Computed values

TaV₄W [F4̄3m, No. 216] by DFT (r2SCAN) => mean density of states in a window of roughly ±0.2 eV centred on E_F 0.320 states/eV per atom, orientationally averaged unscreened plasma frequency 3.397 eV, direction-averaged ρλ 24.06 10⁻¹⁶ Ω m²
RuPd [P3̄m1, No. 164] by DFT (LDA) => mean density of states in a window of roughly ±0.2 eV centred on E_F 1.131 states/eV per atom, average electron speed at the Fermi level 3.806 10⁵ m/s
Hf₆N₂O [P3̄1m, No. 162], at 7.5 GPa by AM05 => mean density of states in a window of roughly ±0.2 eV centred on E_F 0.653 states/eV per atom
CrPb₂ [P6₂22, No. 180] by r²SCAN+rVV10 (remark: not the ground state) => mean density of states in a window of roughly ±0.2 eV centred on E_F 0.508 states/eV per atom, spin polarisation in the vicinity of the Fermi level 9.86 %, maximum atom-resolved spin moment 4.254 μ_B